Calculated properties

With ωB97M-V/SMD//B3LYP-D4, we obtain for the aqueous cleavage of the Si-O bond of SiF3-OSiH3 (a cluster model of SiO2) by HF (4 further explicit waters, etchant at 1 mol/L, associative path) (remark: this method missed its lab check) an electronic energy ΔE of the prereaction complex referenced to the free reactants of -29.1 kJ/mol, an electronic energy change from the separated reactants to the first intermediate (adduct) of -77.0 kJ/mol, a relative electronic energy of TS2 (Si–O bond forming, separated reactants = 0) of -54.2 kJ/mol, an Eel(INT2, adduct) − Eel(separated reactants) of -77.2 kJ/mol, an electronic energy change from the separated reactants to transition state 3 (hydrogen transfer) of -69.4 kJ/mol and a ΔE_elec of the adduct intermediate Int3 vs. separated reactants of -81.7 kJ/mol.
Calculations on In replacing Hf in HfO2 (hafnium oxide) (space group #29) (charge -2, spin 1/2, about C1 symmetry, nucleus: O with 3 Hf at 2.08 to 2.17 Å, 2.53 Å from the atom with the most spin) with r2SCAN on HSE06 geometries (remark: this charge is never the stable one; the electron may be partly the host's own) yield a spin-up minus spin-down electron count in the atom's Voronoi cell of 0.054 electrons.
With DFT-LDA, we obtain for Ruddlesden-Popper Sr5Ti4O13 with 1 Ti replaced by Zr per 2 formula units (stress-free, space group C2, the ideal Ruddlesden-Popper cell's axes a ≤ b) (remark: not checked against measurements; functionals disagree on whether it's polar; includes local shifts around the defects) a mean polar off-centring of titanium along the a axis of 0.000 Å, a mean polar off-centring of titanium along the b axis of 0.000 Å, an average polar displacement of Ti along c of 0.001 Å and a polarization estimated from nominal ionic charges of 0.6 μC/cm2.
With ωB97M-V/C-PCM//B3LYP-D4, we obtain for wet-etch acid hydrolysis of the Si-C bond of Si(OH)3-C2H5 by H3O⁺ in water (cluster model of a low-κ film as made or after plasma) (3 further explicit waters, etchant at 1 mol/L, dissociative path) (remark: this method missed its lab check; the change with temperature is unreliable; probably too high, as the hydronium must stay beside the bond) a log10 of the per-bond transition state theory rate in s⁻¹ at 80 °C in 1 M etchant of -13.4 and a log10 of the per-bond transition state theory rate in s⁻¹ at 160 °C in 1 M etchant of -10.3.
Calculations on the band of the symmetric C-H stretch of CH3 bonded to two Zn (one mode per cell) at the reacting site after the step AlMe2* → AlMe* + Me* (earlier: AlMe3 monomer dissociates at its bond to Me) on bare amorphous InGaZnO4 (1.2 nm² cell) with rev-vdW-DF2 (remark: such values missed their lab check in r2SCAN+rVV10; one small patch, and a learned potential made the glass; the product may have lower forms) yield a wave number (harmonic) of 2907 cm⁻¹.
With transition-state theory on RPBE//r2SCAN+rVV10, we obtain for the reaction O-SiHCl(OH)* + H2O → O-SiH(OH)2* + HCl (co-reactant's ligand exchange; following O-H* + SiHCl3 → O-SiHCl2* + HCl and then O-SiHCl2* + H2O → O-SiHCl(OH)* + HCl; the grafted Si is bonded to one O of the surface) on α-cristobalite SiO2(101) with 4.9 single silanols per nm² (1.63 nm² cell) (remark: r2SCAN+rVV10 missed its lab check on barriers; a higher saddle may lie on the way; this method's largest rise lies between other states) a log10 of the rate constant (s⁻¹) for reaction from the adsorbed state at 300 °C of 2.8 and a log10 of the rate constant (s⁻¹) for reaction from the adsorbed state at 400 °C of 4.1.
Calculations on HNMe2 adsorbed on amorphous Si3N4 with 4.3 F and 4.3 NH per nm² (coverage 0.86 per nm², intact) with ωB97M-V//r2SCAN+rVV10 (remark: not checked against measurements; one small patch, and a learned potential made the glass; the surface is metastable, as it has a lower form) yield an adsorbate binding energy Eb (more negative = stronger binding) of -1.07 eV.
Calculations on H in an interstitial position in CaF2 (calcium fluoride) (space group #225) (net spin 1 μB at charge 0 and 0 μB at charge -1) with DD-r2SCAN (remark: one charge is never the lowest (negative U)) yield a mass-weighted atomic displacement between the relaxed 0 and -1 charge states of 2.77 amu^½ Å and a largest shift in atomic position between the relaxed 0 and -1 charge states of 0.14 Å.